First-principles data

Si vacancy near the nitrided SiO₂/4H-SiC interfaces on both polar faces, 5.8 Å into the 4H-SiC from interface 1, the Si face, (0001), of 4H-SiC against nitrided SiO2, at a site bonded to 4 C; HISS (remark: one site in one model; the defect moves or rebonds away from this site; includes a wider rearrangement of the stack; the same calculation in HSE06 missed its lab check); transition level above valence band of 4H-SiC (+2/+1) 1.52 eV; transition level above valence band of 4H-SiC (+1/0) 2.27 eV